First-principles data

Formula; Space group; Case; Functional; Remark; Result
CuPt4; R-3m, no. 166; -; DFT (PBEsol); -; formation enthalpy -0.06 eV per atom
Ni5Pt2(100) slab; C2/m, no. 12; 7.9 Å film; DFT (PBEsol); -; surface energy γ 2.71 J m⁻²
NbS8TaVW; Pmm2, no. 25; -; r2SCAN+D3(BJ); -; "electronic density of states near the Fermi level (within about 0.4 eV) 0.300 states/eV per atom; maximum atom-resolved spin moment 1.307 μB; enthalpy of mixing ΔH_mix from the Pmm2 end members Ta2WVS8 and Nb2WVS8 -2.937 meV/atom"
Cs2H4Pt; P4_2/mnm, no. 136; neutral vacant H site (site 2 of 2), 28-atom cell; mBJ; -; "total spin magnetic moment of the cell 1 μB; maximum atom-resolved spin moment 0.285 μB"
ordered Si0.5Sn0.5; Fmmm, no. 69; neutral Sn-on-Si antisite, 48-atom cell, Si-rich; DFT (PBEsol); -; E_f -0.59 eV
BaO2Zn; Cmcm, no. 63; -; DFT (PBEsol); -; "computed maximum bandgap in the neighbourhood of the Fermi energy 2.284 eV; computed energy separation between the highest filled and lowest empty states 2.284 eV"
Co2PdTi2(101) slab; P4/mbm, no. 127; 9.3 Å film; HSE12s; -; computed electronic band gap 0.00 eV
ordered Mg0.75Zn0.25Ga; Immm, no. 71; -; DFT (PBEsol); -; "electronic density of states near the Fermi level (within about 0.2 eV) 0.364 states/eV per atom; Hill-averaged shear modulus G_H 16.47 GPa; modulus of elasticity (Hill average) 44.79 GPa; Hill-averaged Poisson ratio 0.360; longitudinal wave speed c_L in a polycrystal 3.991 km/s; shear sound speed (polycrystalline) 1.867 km/s"
ordered In0.6Al0.4N; R-3m, no. 166; neutral In-on-Al antisite, 70-atom cell, from the pure elements; r2SCAN+SOC; -; E_f 2.94 eV
Si2Ti2V(100) slab; P4/mbm, no. 127; 9.6 Å film; DFT (PBEsol); -; net spin moment 0.24 μB/atom
Al5NbTiW; P4/mmm, no. 123; -; DFT (PBEsol); -; electronic density of states near the Fermi level (within about 0.4 eV) 0.584 states/eV per atom
Co2Fe3Mn2; -; (110) slab, about 11 Å thick (on the ordered crystal's own axes), with Ni for the outermost Co; HSE06 hybrid DFT; -; computed electronic band gap 0.00 eV
CuO4Rh2; Fd-3m, no. 227; P replacing O, 1 in 16; r2SCAN meta-GGA; -; substitutional energy 1.87 eV
ordered Hf0.6Zr0.2Ti0.2Se2; -; freestanding sheet; r2SCAN meta-GGA; -; ionisation energy 5.83 eV
TiSnPtSe6; P312; sheet, 1 layer; HSE06+BSE; -; "ground-state direct-exciton binding energy 0.353 eV; optical gap (lowest bright exciton) 0.924 eV"
Ag3AlAu12; P4/mmm, no. 123; In replacing Au (site 2 of 5), 1 in 24; r2SCAN meta-GGA; -; "lattice parameter along the a axis 4.211 Å; lattice parameter c 15.71 Å; average distance from the impurity site to the 12 nearest atoms 2.873 Å; relative change in mean atomic volume 0.850 %"
PdTi2Zn; I4/mmm, no. 139; Zr replacing Ti, 1 in 18; SOGGA; -; electronic density of states near the Fermi level (within about 0.4 eV) 1.081 states/eV per atom
Ag3Au5Sn; Imm2; -; r2SCAN meta-GGA; -; "electronic density of states near the Fermi level (within about 0.4 eV) 0.262 states/eV per atom; enthalpy of mixing ΔH_mix from the I4/mmm end members Ag8Sn and Au8Sn -58.87 meV/atom"
ZnCPN; Fdd2; -; PET-OMAD-S (machine-learned potential); -; formation enthalpy 0.25 eV per atom
Ge3La2Pt; Pmm2, no. 25; Lu replacing La (next to 10 Ge and 2 Pt), 1 in 8; r2SCAN-L; -; electronic density of states near the Fermi level (within about 0.4 eV) 0.434 states/eV per atom
Ag2AsAu2O8P3; Pm, no. 6; -; HSE06+D3(BJ); doubtful: it includes the strain energy of another functional's geometry; formation enthalpy -0.98 eV per atom
CaGaIr2Si(100) slab; P4/nmm, no. 129; 8.2 Å film; DFT-LDA; -; electronic density of states near the Fermi level (within about 0.2 eV) 0.429 states/eV per atom
Au2NiPdSn6(010) slab; P2_1/c, no. 14; 12.8 Å film; r2SCAN+rVV10; -; vacuum work function 4.39 eV
Ba2S3Sr(10-10) slab; P-3m1, no. 164; 15.2 Å film; AM05; -; surface energy γ 0.98 J m⁻²
In2GaAlO6; R-3; -; r2SCAN meta-GGA; -; "hole conductivity effective mass (directional harmonic mean) 1.460 mₑ; Hill-averaged shear modulus G_H 95.15 GPa; modulus of elasticity (Hill average) 240.7 GPa; elastic stiffness coefficient c11 376.3 GPa; elastic stiffness coefficient c12 167.4 GPa; elastic stiffness coefficient c13 72.38 GPa"
BiP2SbTe6; Cm, no. 8; -; OFR2; doubtful: it includes the strain energy of another functional's geometry; enthalpy of mixing ΔH_mix from the C2/m end members SbPTe3 and BiPTe3 0.794 meV/atom
AgHfPd2; P4/mmm, no. 123; neutral Ag-on-Hf antisite, 32-atom cell, from the pure elements; PET-OMat-S (machine-learned potential); -; E_f 1.40 eV
Ta4IrCo; P4/mcc; (101) surface, 3.9 Å film; HSE06 hybrid DFT; -; electronic density of states near the Fermi level (within about 0.2 eV) 0.862 states/eV per atom
Sc8Si3Te4Se; R-3m; neutral Sc vacancy (next to 1 Se, 2 Si and 3 Te), 32-atom cell; r2SCAN meta-GGA; -; "average displacement of first-nearest-neighbor atoms away from the defect site -0.005 Å; maximum host-atom displacement 0.109 Å"
V5Al2; C2/m; (100) surface, 9.1 Å film; OFR2; -; electronic density of states near the Fermi level (within about 0.2 eV) 0.990 states/eV per atom
GeLa5Rh2; Fmmm, no. 69; neutral La-on-Rh antisite, 32-atom cell; HSE06 hybrid DFT; -; electronic density of states near the Fermi level (within about 0.4 eV) 0.778 states/eV per atom
Y2Cu2GeSn; P3m1; (11-20) surface, 8.7 Å film; r2SCAN+SOC; doubtful; vacuum work function 3.69 eV